First-principles data

| Compound | Symmetry | System | Method | Remark | Result |
|---|---|---|---|---|---|
| Sr7In3O2 | P2/m | Fe substituting for In (next to 2 In and 10 Sr), 1 in 6 | HISS | - | density of states within about 0.4 eV of the Fermi energy 0.330 states/eV per atom; spin polarization near the Fermi level 4.28 %; M_tot per cell 3.549 Bohr magnetons; maximum site-projected spin moment 3.109 Bohr magnetons |
| hexagonal zirconium chromium molybdenum phosphide (ZrCr3Mo3P4) | P-6m2 | - | PBEsol+SOC | - | density of states within about 0.4 eV of the Fermi energy 0.898 states/eV per atom; maximum site-projected spin moment 0.487 Bohr magnetons; largest single-atom μ_orb (magnitude) 0.002 Bohr magnetons |
| rhombohedral Y8GeP3Te4 | R-3m | neutral Te self-interstitial (Te_i), 32 atoms per supercell, pure elements as reference | DFT-LDA | doubtful: it includes the strain energy of another functional's geometry | energy of formation 1.74 eV |
| WTi2VO8 | Cmmm | N substituting for O (next to 2 Ti and 1 V), 1 in 16 | r²SCAN | not the ground state | lattice parameter along the a axis 6.520 Å; lattice parameter b 6.603 Å; c 5.958 Å; mean dopant–neighbour distance over the 3 closest atoms 1.893 Å; atomic volume change ΔΩ/Ω0 0.254 % |
| orthorhombic ordered Sc0.75In0.25N | Pmmn | Ti replacing Sc (TiSc) (site 2 of 3), 1 in every 12 substituted | HSE | doubtful: a missing or small moment may come from starting with too little spin, or none | substitution energy 1.09 eV |
| monoclinic TiMo4S8Se2 | Cm | 2D form, 2L | HSE06+D3(BJ) | - | theoretical Eg 0.00 eV |
| ordered HfS1.5Se0.5 | - | neutral Hf vacancy (VHf) (next to 3 S and 3 Se) in a sheet, 36-site supercell | HSE | doubtful | M_tot per cell 2 Bohr magnetons |
| trigonal La3Se2S | P-3m1 | I replacing S (IS), 1 in every 4 substituted | r²SCAN | - | density of states within about 0.4 eV of the Fermi energy 0.577 states/eV per atom |